First-principles data

HSE06 predicts that orthorhombic Cd2YAg [#44] has a calculated energy band gap of 0.00 eV.
BEEF-vdW gives the hexagonal Ba2Cu6P3 (10-10) surface [#189] (slab thickness = 6.7 Å) a D(E) averaged from about 0.2 eV below to about 0.2 eV above E_F of 0.291 states/eV per atom.
r2SCAN+rVV10 predicts that the hexagonal Co2AgAl (11-20) surface [#187] (slab thickness = 4.0 Å) (remark: doubtful) has a spin polarization near the Fermi level of -10.78 %.
PBEsol predicts that the rhombohedral Ca2RhAl (11-20) surface [#160] (slab thickness = 6.3 Å) has a workfunction of 3.31 eV.